Computed values

α-lanthanum metaborate, aluminum replacing boron (AlB) (3-fold site), 1 in 12; TM (remark: doubtful: it includes the strain energy of another functional's geometry); substitution energy -0.85 eV
NbIr3 in Pm-3m, Sn substituting for Ir, 1 in 24; HSE06 hybrid DFT; substitution energy 1.63 eV
Zn2Cd2SeTe3 in P3m1, antimony replacing tellurium (SbTe) (site 2 of 3), 1 in 12; GGA-PBEsol; substitution energy 1.32 eV
NpSi3 in P4/mmm, hafnium replacing neptunium (HfNp), 1 in 8; GAM (remark: doubtful); substitution energy 1.36 eV
thortveitite-type scandium disilicate, carbon replacing silicon (CSi), 1 in 6; HSE06 hybrid DFT; substitution energy 6.43 eV
NaH3Co2Mo2O10 in C2/m, gallium replacing cobalt (GaCo), 1 in 4; WC (remark: doubtful: it includes the strain energy of another functional's geometry); substitution energy -2.16 eV
Ga2AsSb in P1, Ge substituting for Ga (site 8 of 8), 1 in 16; DFT-LDA (remark: doubtful: it includes the strain energy of another functional's geometry); substitution energy 1.05 eV
Ru4NbY3 in P4/mmm, nickel replacing ruthenium (NiRu) (8-fold site), 1 in 16; PET-OMat-S (machine-learned potential); substitution energy -0.32 eV